DFT results

HSE06 ΔSCF on r2SCAN geometries run on amorphous indium-gallium oxide (1:1 In:Ga), O atom (neighbours Ga at 1.84 Å (which has 4 O), Ga at 2.08 Å (5 O), Ga at 2.18 Å (5 O), In at 2.23 Å (6 O)), quenched, defect-free, sample ID 8 (remark: not checked against measurements; a learned potential made the glass) finished: ΔBE(O 1s) relative to the O mean in the defect-free film = -0.23 eV
PBEsol ΔSCF on r2SCAN geometries run on baddeleyite-type hafnium oxide, Ba-Cu pair (Ba_Hf–Cu_i), charge -3, atom: O with 1 Cu at 1.98 Å, 2 Hf at 2.03 to 2.11 Å, 1 O at 2.55 Å and 1 Ba at 2.59 Å, 2.0 Å from the defect (remark: such values missed their lab check) finished: O 1s binding energy shift with respect to the corresponding site in the pristine bulk = -1.15 eV, O 1s XPS chemical shift vs. the mean of all oxygen sites in the defect-free crystal = -1.39 eV
LAK ΔSCF on r2SCAN geometries run on InGaZnO4 in the amorphous phase, O atom (of a hydroxyl; neighbours Ga at 1.88 Å (which has 4 O), In at 2.23 Å (6 O); H at 0.992 Å; 0.99 Å from the defect) at interstitial H (charge +1; as a hydroxyl; nearest metals Ga at 2.5 Å, Ga at 2.5 Å, In at 2.8 Å, In at 2.8 Å and Ga at 3.2 Å) (remark: a learned potential made the glass; includes a lasting rearrangement of the glass; without the cell's charged background, about 0.2 eV higher per unit of positive charge) finished: ΔBE(O 1s) relative to the O mean in the defect-free film = 0.84 eV
r2SCAN ΔSCF run on amorphous oxide with a metal composition of In:Ga:Zn = 1:3:6, O atom (neighbours Zn at 1.91 Å (which has 4 O), In at 2.09 Å (5 O), In at 2.10 Å (5 O); 1.72 Å from the defect) at an O vacancy (charge +2; the missing O was bonded to 3 In and 1 Zn; nearest metals Zn at 2.4 Å, In at 2.4 Å, In at 2.5 Å, In at 2.7 Å and In at 2.9 Å) (remark: not checked against measurements; a learned potential made the glass; includes a lasting rearrangement of the glass; without the cell's charged background, about 0.2 eV higher per unit of positive charge) finished: ΔBE(O 1s) relative to the O mean in the defect-free film = -0.48 eV
PBEsol ΔSCF on HSE06 geometries run on HfO2 on Al2O3 (both amorphous), O atom (bonded to 3 Al at 1.74 to 1.85 Å; 2.4 Å from the defect's centre; 3.0 Å into the amorphous Al2O3 from the interface) at an O vacancy (charge 0; 1.9 Å into the amorphous Al2O3 from the interface) in a stack (remark: atoms' shifts narrowly missed their lab check; one small model of the interface) finished: O 1s chemical shift from the average binding energy in the bulk-like region of the amorphous Al2O3 in the absence of the defect = -0.04 eV, O 1s ΔBE (initial-state part, ref. mean BE inside a-Al2O3 without the defect) = -0.08 eV, final-state contribution to the O 1s core-level shift relative to the mean line inside defect-free amorphous Al2O3 = 0.04 eV
r2SCAN ΔSCF run on amorphous oxide with a metal composition of In:Ga:Zn = 2:3:1, O atom (neighbours Ga at 1.85 Å (which has 4 O), In at 2.09 Å (5 O), In at 2.17 Å (5 O); 2.74 Å from the defect) at an O vacancy with one H 3.4 Å away (charge -1; as H on metal; the missing O was bonded to 2 In, 1 Ga and 1 Zn; the metals nearest to the vacant site are In at 1.5 Å, In at 1.8 Å, In at 2.6 Å, In at 2.8 Å and Ga at 3.4 Å) (remark: not checked against measurements; a learned potential made the glass; metals trap two of the electrons, and in HSE06 such forms are almost never as stable as charge +1; without the cell's charged background, about 0.2 eV higher per unit of positive charge) finished: ΔBE(O 1s) relative to the O mean in the defect-free film = 0.32 eV
HSE06 ΔSCF on r2SCAN geometries run on amorphous In-Ga-Zn oxide (In:Ga:Zn = 3:1:1), O atom (of those within 4 Å) whose 1s level changes most at interstitial H (charge -1) (remark: not checked against measurements; a learned potential made the glass; without the cell's charged background, about 0.2 eV higher per unit of positive charge; some sites aren't minima in HSE06; some sites include a lasting rearrangement of the glass; most sites probably have a lower form) finished: site-averaged O 1s CLS (32 sites, site BE minus mean O BE in the defect-free film) = -0.46 eV, O 1s binding energy minus its mean over O atoms in the defect-free film, lowest of 32 sites = -1.21 eV, highest O 1s core-level shift among 32 sites, relative to the mean O 1s binding energy of the defect-free film = 0.72 eV, mean O 1s binding-energy shift of the 3 sites coordinated by 2 In and 1 Ga, referenced to the mean for O in the defect-free film = -0.36 eV, mean O 1s binding-energy shift of the 4 sites coordinated by 2 In and 1 Zn, referenced to the mean for O in the defect-free film = -0.87 eV, mean O 1s binding-energy shift of the 3 sites coordinated by 3 In and 1 Zn, referenced to the mean for O in the defect-free film = -0.62 eV
r2SCAN ΔSCF on HSE06 geometries run on monoclinic HfO2(001) on amorphous SiO2, O atom (bonded to 1 Si at 1.57 Å and 1 Hf at 1.96 Å with an angle of 158°; 4.3 Å from the defect's centre; 0.8 Å into the amorphous SiO2 from the interface) at interstitial H (charge -1; 0.5 Å into the amorphous SiO2 from the interface) in a stack (remark: atoms' shifts narrowly missed their lab check; one small model of the interface) finished: E_B(O 1s, with defect) − E_B(O 1s, same atom without defect) = -0.25 eV
HSE06 ΔSCF run on ZrO2/SiO2 gate stack on Si(001), O atom (bonded to 2 Si at 1.59 to 1.67 Å with an angle of 138°; 1.6 Å from the defect's centre; 0.1 Å into the Si from the Si/SiO2 interface at the channel's lower face) at a Si dangling bond (backed by two Si and one O) (charge +1; 1.0 Å into the Si from the Si/SiO2 interface at the channel's lower face) in a stack (remark: atoms' shifts narrowly missed their lab check; one small model of the interface) finished: E_B(O 1s, with defect) − E_B(O 1s, same atom without defect) = 0.72 eV
LAK ΔSCF on r2SCAN geometries run on amorphous oxide with a metal composition of In:Ga:Zn = 4:1:1, O atom (of a hydroxyl; neighbours Ga at 1.92 Å (which has 5 O), In at 2.08 Å (5 O); H at 0.980 Å; 0.98 Å from the defect) at interstitial H (charge +1; as a hydroxyl; nearest metals Zn at 2.3 Å, Ga at 2.5 Å, In at 2.6 Å, In at 3.4 Å and In at 3.4 Å) (remark: a learned potential made the glass; includes a lasting rearrangement of the glass; without the cell's charged background, about 0.2 eV higher per unit of positive charge) finished: ΔBE(O 1s) relative to the O mean in the defect-free film = 1.71 eV
r2SCAN ΔSCF on HSE06 geometries run on SiO2 on the basal planes of 4H-SiC, O atom (bonded to 2 Si at 1.62 to 1.65 Å with an angle of 122°; 2.3 Å from the defect's centre; 3.0 Å into the amorphous SiO2 from the interface at the Si face (0001) of 4H-SiC) at a Si dangling bond (backed by three O) with added Cl (charge 0; 5.0 Å into the amorphous SiO2 from the interface at the Si face (0001) of 4H-SiC) in a stack (remark: atoms' shifts narrowly missed their lab check; one small model of the interface) finished: E_B(O 1s, with defect) − E_B(O 1s, same atom without defect) = 0.22 eV
r2SCAN ΔSCF on HSE06 geometries run on amorphous SiO2 on amorphous InGaZnO4, O atom (bonded to 1 Si at 1.68 Å and 2 In at 2.11 to 2.29 Å; 2.8 Å from the defect's centre; 0.3 Å into the amorphous SiO2 from the interface) at an O vacancy with added Cl (charge +1; 1.5 Å into the amorphous InGaZnO4 from the interface) in a stack (remark: atoms' shifts narrowly missed their lab check; one small model of the interface) finished: E_B(O 1s, with defect) − E_B(O 1s, same atom without defect) = 0.71 eV